Computed values

We ran r2SCAN+rVV10 on ThB2C (space group #166) and found that its magnetic moment is 0.00 Bohr magnetons per atom.

We ran r2SCAN meta-GGA on TaBeB (space group #12) and found that its magnetic moment is 0.00 Bohr magnetons per atom.

When MgAg3 (space group P4/mmm) is calculated with r2SCAN meta-GGA, the magnetic moment is 0.00 Bohr magnetons per atom.

We ran r2SCAN meta-GGA on TeO2 (space group #154) and found that its magnetic moment is 0.00 Bohr magnetons per atom.